| Formula | Symmetry | Case | Method | Remark | Result |
|---|---|---|---|---|---|
| C9H9Br2CuN2 | No. 12 | n-type carriers | HSE06 + spin-orbit coupling | The electrons are so heavy that they may hop rather than move in bands, which the calculation assumes | maximum power factor per unit relaxation time (PF/τ) at 300 K 4.9 ×10¹⁰ W/(m K² s); maximum power factor per unit relaxation time (PF/τ) at 600 K 7.1 ×10¹⁰ W/(m K² s); maximum power factor per unit relaxation time (PF/τ) at 900 K 8.1 ×10¹⁰ W/(m K² s) |
| beta-copper(I) iodide | No. 164 | hole carriers | r2SCAN + spin-orbit coupling | - | maximum S²σ/τ at 300 K for abs(S) ≥ 100 μV/K 3.7 ×10¹⁰ W/(m K² s) |